Calculated properties

crystal, space group, case, lab value, theory, calculated bandgap [eV]
PaFe2, #227, -, -, r2SCAN meta-GGA, 0.0
Co8AlSi4, #166, -, -, DFT (PBEsol), 0.0
Ta2VN5, Cmc21, -, -, r2SCAN meta-GGA, 1.1
CoRhSi, Pnma, -, -, r2SCAN meta-GGA, 0.0
AlNbMoO7, #8, without spin polarization, -, r2SCAN+rVV10, 0.8
BeCN2, #122, -, -, HSE06 hybrid DFT, 5.8
SrFeO2, #63, -, -, HSE06 hybrid DFT, 3.1
Mg3IrO6, #148, -, -, HSE06 hybrid DFT, 2.0
Zr21S8, #87, -, -, r2SCAN meta-GGA, 0.0
RbK2LiGe2Si2, Pnma, -, -, HSE06 hybrid DFT, 1.9
Cr2Mo4O9, #165, -, -, r2SCAN+U, 2.8
Bi2Se3, #12, -, "Bi2Se3 (tetradymite, R-3m): band gap = 0.27 eV (298 K)", G0W0 with spin-orbit coupling, 1.0
Co3O2F4, #4, -, -, r2SCAN meta-GGA, 0.4
ordered Sn0.75Si0.25, #2, -, -, r2SCAN meta-GGA, 0.0
ZnCO3·5H2O, P-1, -, -, HSE06 hybrid DFT, 6.2
NaOH, Pbcm, -, -, HSE06 hybrid DFT, 5.4
BiGa3O6, #33, -, -, r2SCAN+rVV10, 3.2
HfO2, #62, -, HfO2 (phase not stated): band gap = 5.68 eV, r2SCAN meta-GGA, 5.2
NbVO5, #31, -, -, HSE06 hybrid DFT, 3.3
Pd4Hg4CdTe, #115, -, -, r2SCAN+rVV10, 0.0
Y2Mn2O3S2, #119, -, -, HSE06 hybrid DFT, 3.7
Y2Zr2O2N2I3F, Pmmn, -, -, HSE06 hybrid DFT, 2.4
Sr5B2C4, P4/m, -, -, HSE06 hybrid DFT, 0.0
ZnFeAuSe3, #4, -, -, r2SCAN+rVV10, 0.7
BaCo2GeO6, P21, -, -, r2SCAN+U, 1.6
CaZrO, #109, -, -, r2SCAN meta-GGA, 0.0
Mg6Bi3Sb, R-3, -, -, HSE06 hybrid DFT, 0.9
Ge5Se4S, Cmcm, -, -, r2SCAN+rVV10, 0.0
Hf3W2Tc4Zn, #99, -, -, r2SCAN meta-GGA, 0.0
Sr3GaO2, #59, -, -, r2SCAN meta-GGA, 0.0
LiZn2FeTe4, #121, -, -, HSE06 hybrid DFT, 1.4
Bi2WO6, Pca21, -, -, r2SCANh, 3.3